## orthorhombic Hf0.5Zr0.5O2 sandwiched between two TiN(111) electrodes with 5.6 extra O/nm², Ti atom (bonded to 3 N at 1.99 to 2.08 Å, 2 O at 2.17 to 2.27 Å and 1 Cl at 2.45 Å; bonded to the added Cl; in the electrode's outer plane that the polarization points towards) at interstitial Cl (1.5 Å into the orthorhombic Hf0.5Zr0.5O2 from the electrode's outer plane that the polarization points towards) in a stack
LAK ΔSCF on r²SCAN geometries results
remark: atoms' shifts narrowly missed their lab check; one small model of the interface; the oxide has a head-to-head domain wall; includes a wider rearrangement of the stack; atoms move off their sites
Ti 2p3/2 CEBE (zero at E_F, scale calibrated to one measured line): 454.44 eV
Ti 2p CLS vs. the average BE in the defect-free electrode interior: -0.59 eV

## bare TiN(100), surface Ti atom (bonded to 5 N, and to O of the adsorbate; 0.1 Å below the adsorbate-free surface's top heavy atom; one of 4 alike) beside the adsorbed product of the step W(CO)6 → W(CO)5* + CO*, coverage 0.86 per nm²
PBEsol ΔSCF on r²SCAN+rVV10 geometries results
remark: its lab check passed, but had no case like this; the program warned about the relaxation's electronic state; its calibration, in a metal, may not carry over; the product may have lower forms
binding energy of the Ti 2p3/2 photoemission line (zero at the Fermi level, calibrated using one measured line): 454.94 eV

## bare Pd(111) slab, Ti atom (in C6H18N3Ti; bonded to 3 N, and to 3 Pd of the surface) of the adsorbed product of the step Ti(NMe2)4 → Ti(NMe2)3* + NMe2*, coverage 0.95 per nm²
PBEsol ΔSCF on r²SCAN+rVV10 geometries results
remark: its lab check passed, but had no case like this; its calibration, in a metal, may not carry over; the product may have lower forms; less sure for a transition metal in a compound
binding energy of the Ti 2p3/2 photoemission line (zero at the Fermi level, calibrated using one measured line): 454.91 eV

## hydroxylated anatase TiO2(001), with 4.7 terminal OH per nm², surface Ti atom (bonded to 6 O; 1.5 Å below the adsorbate-free surface's top heavy atom) beside the adsorbed product of the step O-H* + Ti(OMe)4 → O-Ti(OMe)3* + MeOH, coverage 0.78 per nm²
r²SCAN ΔSCF on r²SCAN+rVV10 geometries results
remark: its lab check passed, but had no case like this; the real surface's full reconstruction is left out; its calibration, in a metal, may not carry over; the product may have lower forms; less sure, as electrons probably drifted into a level that the hole pulls down; less sure for a transition metal in a compound
Ti 2p3/2 core-level binding energy (CLBE, from the surface's pre-adsorption vacuum level, aligned to one measured peak): 463.53 eV